First-principles data

orthorhombic perovskite LaGaO3, (001) surface plane, 5.5 Å thick film
functional: PBEsol
EA: 2.93 eV

ScInN2 (space group C2/m)
functional: PBEsol
closest atom–atom distance: 2.229 Å

ordered Hf0.5Zr0.5O2 (space group Cmmm, #65)
functional: PBE
a: 6.903 Å
b: 6.920 Å
c-axis lattice parameter: 3.248 Å
density ρ: 7.144 g/cc
mean nearest-neighbour distance: 2.108 Å
average distance from O to its 3 nearest neighbors: 2.109 Å

Nb2CN (space group P3m1, #156)
functional: PBE
formation energy from the elements: -0.39 eV per atom

BiSbSe3 (space group Cm, #8), 2D slab, 2L
functional: r2SCAN+rVV10
computed bandgap energy: 0.68 eV

Sn2Si4C5Ge (space group Pm), In substituting for Sn (4-fold site), 1 in 4
functional: PBEsol
substitutional energy: -0.10 eV

Nb2CrFe (space group P4/mmm, #123)
functional: MACE-MPA-0 (machine-learned potential)
cell volume per atom: 14.7 A^3/atom

TaS (space group P-6m2, #187), (11-20) surface plane, 9.8 Å thick film
functional: PET-OMAD-S (machine-learned potential)
surface energy σ: 1.29 J/m^2

V6AlSb (space group Pm-3, #200), neutral Vac(Al) center, 32-atom host supercell
functional: PBEsol
near-Fermi-level density of states (DOS, window half-width ≈ 0.4 eV): 1.338 states/eV per atom
total spin moment per cell: 3.867 μ_B
largest local magnetic moment (spin contribution): 0.170 μ_B

baddeleyite (ZrO2), (001) surface plane, 7.8 Å thick film
functional: HSE06@PBE
EA: 2.53 eV
experimental value: ZrO2 (phase not stated): electron affinity = 2.07 eV

Hf2TiSnS8 (space group Pm, #6), 2D slab, 1L
functional: PBE+D3(BJ)
ionization potential (IP): 6.36 eV

GaAlO3 (space group Pmn2_1, #31), (100) surface plane, 7.7 Å thick film
functional: PBE+D3(BJ)
remark: doubtful: the cells may differ in a second way, such as a distortion that only some of them made, so their differences needn't come from the stated change
ionization potential (IP): 6.66 eV

InSbSeSTe, 2D slab
functional: PBE+D3
remark: doubtful
ionization potential (IP): 5.89 eV

HgTiN2 (space group P3m1, #156)
functional: AM05
bulk elastic modulus: 136 GPa

ordered Mg0.8Cd0.2O (space group R-3m, #166)
functional: MACE-MPA-0 (machine-learned potential)
cell volume per atom: 10.4 A^3/atom

Nb5Se2S2 (space group C2/m, #12)
functional: PET-MAD-S 1.6 (machine-learned potential)
formation energy from the elements: -0.92 eV per atom